Calculations on IrRhAl2 (P4/mmm, #123) with PBE yield an E_form of -0.98 eV atom⁻¹. With HSE06@PBE, we obtain for brucite MgH2O2 (P-3m1) (at 1.5 GPa) a computed energy band gap of 6.65 eV. With PBEsol, we obtain for half-Heusler HfPtGe (F-43m, #216) (under uniaxial strain of +0.8% in the [001] direction) a volume per atom of 19.1 Å3/atom. Calculations on gamma-ZrH (P42/mmc, #131) with revPBE yield a computed energy band gap of 0.00 eV.